Computed values

constrained RPA (on r2SCAN's bands without spin) gives MnBrCl (space group Pmm2, orthorhombic) (bands: r2scan) a U_cRPA (frontier d bands) of 5.3 eV, an intra-atomic exchange parameter J_cRPA for the frontier d states of 0.48 eV, a correlation strength U/W of the frontier d bands from constrained RPA of 2.51 and a ratio (cost of electron transfer between two ions)/(orbital broadening by hopping) of 6.60.